formula; space group; method; remark; mixing energy relative to V2OF4 and V2OH4 in the C2/c structure [meV/atom]
triclinic V4O2H7F; P1; PBEsol; doubtful: the cell and its end members may not have kept one structure; 233.8
triclinic V4O2HF7; P1; PET-OMat-S (machine-learned potential); doubtful: the cell and its end members may not have kept one structure; 9.857
monoclinic V2OH2F2; C2/c; vdW-DF2; doubtful: it includes the strain energy of another functional's geometry; -9.451